We ran r2SCAN+rVV10 on triclinic C14H12CaN2O10 (space group P-1, triclinic) and found that its distance to the next valence band is 0.04 eV.

We ran r2SCAN on monoclinic Am3BiO3 (space group C2/m, monoclinic) and found that its net moment is 2.6 μB/atom.

We ran r2SCAN on orthorhombic Al2HfMn (space group Cmcm, orthorhombic) and found that its net moment is 0.7 μB/atom.

When orthorhombic MoO8PaSc2 (space group Cmmm, orthorhombic) is calculated with r2SCAN shifted to the HSE06 gap, the refractive index at 589 nm (along a) is 2.39, the refractive index at 589 nm (along b) is 2.26 and the refractive index at 589 nm (along c) is 2.34.

When tetragonal In12ScY3 (space group P4/mmm, tetragonal) is calculated with r2SCAN, the states at the Fermi level is 0.48 per eV per atom.

We ran HSE06 on Rb2NbBr5Cl (space group I4mm) and found that its sizes of the largest moments within atomic spheres (Nb) is 0.63 μB.

When monoclinic Ba8GaIn2 (space group C2/m, monoclinic) is calculated with r2SCAN, the net moment is 0.1 μB/atom.

When orthorhombic B10La2Ni (space group Pbam, orthorhombic) is calculated with r2SCAN, the field gradient Vzz (La) is 2.90 ×10²¹ V/m², the field gradient's asymmetry (La) is 0.26, the quadrupole coupling size (La) is 14.4 MHz, the highest NQR line (La) is 3.07 MHz, the field gradient Vzz (Ni) is -5.16 ×10²¹ V/m² and the field gradient's asymmetry (Ni) is 0.83.

When monoclinic Pt3Rh4Zn (space group C2/m, monoclinic) is calculated with r2SCAN, the unscreened plasma energy of free electrons is 3.82 eV, the least unscreened plasma energy over polarisations is 3.60 eV, the plasmonic quality −ε1/ε2 at 633 nm is 1.0, the sunlight absorbed by an opaque piece is 22 %, the daylight through a 10 nm film is 15 % and the width of hyperbolic range is 0.00 eV.

When clathrate-I Au3Ba4Si20 is calculated with r2SCAN, the states at the Fermi level per eV per atom of its element (Ba 5d) is 0.28, the states at the Fermi level per eV per atom of its element (Au 5d) is 0.20 and the states at the Fermi level per eV per atom of its element (Si 3p) is 0.32.

We ran r2SCAN+rVV10 on orthorhombic AsSbSr (space group Cmm2, orthorhombic) and found that its absorption of a small sphere in water (400 to 700 nm) is 20 μm²/μm³ and its absorption of a small sphere in water (700 to 1350 nm) is 3.3 μm²/μm³.

When monoclinic C5H5CoN7O2 (space group P21/c, monoclinic) is calculated with r2SCAN+rVV10, the magnetisation is 0.17 T.

When cubic Cr4MgS8 (space group F-43m, cubic) is calculated with r2SCAN, the interband ε2 (0.5 eV) is 23, the interband ε2 (0.75 eV) is 13, the interband ε2 (1 eV) is 6.4, the interband ε2 (1.25 eV) is 4.1, the interband ε2 (1.5 eV) is 4.8 and the interband ε2 (2 eV) is 3.6.

When orthorhombic HfMgN2 (space group Pnma, orthorhombic) is calculated with r2SCAN, the mean electron mass is 0.58 m_e.

We ran r2SCAN on orthorhombic GeRuV2 (space group Ama2, orthorhombic) and found that its elastic constant (C44) is 142 GPa, its elastic constant (C55) is 108 GPa and its elastic constant (C66) is 113 GPa.

When cubic PdScZn3 (space group Pm-3m, cubic) is calculated with r2SCAN, the mean Bader charge (Sc) is 1.55 e, the mean Bader charge (Pd) is -1.05 e and the mean Bader charge (Zn) is -0.17 e.

When Sr2MnSi2O7 (space group P-421m) is calculated with r2SCAN+U, the electrons per atom (filled shells, Mn 3d) is 5.2, the band centre from the valence band top (filled shells, Mn 3d) is -1.85 eV, the electrons per atom (filled shells, Si 3p) is 0.9, the band centre from the valence band top (filled shells, Si 3p) is -4.99 eV, the electrons per atom (filled shells, O 2p) is 5.2 and the band centre from the valence band top (filled shells, O 2p) is -3.51 eV.

When tetragonal CaLa2Pd2 (space group P4/mbm, tetragonal) is calculated with r2SCAN, the nearest neighbours (Pd–Pd) is 2.99 Å, the nearest neighbours (La–Pd) is 3.14 Å and the nearest neighbours (Ca–Pd) is 3.16 Å.

We ran r2SCAN on tetragonal Pt8Si (space group I4/mmm, tetragonal) and found that its reflectance (450 nm) is 61 %, its reflectance (550 nm) is 65 %, its reflectance (633 nm) is 66 % and its reflectance (650 nm) is 67 %.

We ran r2SCAN on orthorhombic HfIn6Zr5 (space group Immm, orthorhombic) and found that its resistivity times mean free path along worst axis is 17.5 ×10⁻¹⁶ Ω m².

When monoclinic O2SSbY (space group P21/m, monoclinic) is calculated with r2SCAN shifted to the HSE06 gap, the onset of direct absorption at 1 per μm is 3.57 eV, the calculated onset above band gap is 0.75 eV, the onset of direct absorption at 10 per μm is 3.83 eV, the direct absorption at 589 nm is 0.00 per μm and the efficiency of an ideal solar cell 0.5 μm thick by direct absorption is 0.8 %.

We ran r2SCAN+rVV10 on La4IrPdTe2 (space group P2/m) and found that its calculated band gap is 0.0 eV.

We ran HSE06 on rhombohedral F12In3KTl2 (space group R-3m, rhombohedral) and found that its calculated least direct gap is 5.29 eV, its calculated band gap with spin-orbit coupling is 5.10 eV and its calculated least direct gap with spin-orbit coupling is 5.25 eV.

When rhombohedral ILaTl (space group R-3m, rhombohedral) is calculated with r2SCAN+rVV10, the electrons per atom (filled shells, Tl 6s) is 1.2, the band centre from the valence band top (filled shells, Tl 6s) is -6.69 eV, the electrons per atom (filled shells, Tl 6p) is 2.1, the band centre from the valence band top (filled shells, Tl 6p) is -2.08 eV, the electrons per atom (filled shells, La 5d) is 1.9 and the electrons per atom (filled shells, La 4f) is 0.2.

When monoclinic C7H11MnN2O4P (space group P21, monoclinic) is calculated with r2SCAN+rVV10, the electron mass (along a) is 7.9 m_e and the electron mass (along b) is 13 m_e.

When tetragonal As2Np (space group P4/nmm, tetragonal) is calculated with r2SCAN, the permittivity at 633 nm (ε1) is 2.6 and the permittivity at 633 nm (ε2) is 17.

We ran r2SCAN+rVV10 on Sr2PdAu3Sb4 (space group P-4m2) and found that its calculated band gap is 0.0 eV.

When trigonal Ag2GaY3 (space group P-3m1, trigonal) is calculated with r2SCAN, the resistivity times mean free path along worst axis is 18.8 ×10⁻¹⁶ Ω m².

When CaAu2GaAl (space group P4/nmm) is calculated with r2SCAN, the volume is 20 Å³/atom.

We ran HSE06 on cubic P2Pd (space group Pa-3, cubic) and found that its calculated least direct gap is 1.09 eV and its calculated band gap with spin-orbit coupling is 0.36 eV. In experiments on P2Pd (C2/c), the band gap is 0.65 eV.

We ran r2SCAN+rVV10 on AgCuSb2Se4 (space group C2) and found that its volume is 25 Å³/atom.

When triclinic BBrC20F14 (space group P-1, triclinic) is calculated with r2SCAN+rVV10, the calculated least direct gap is 2.02 eV.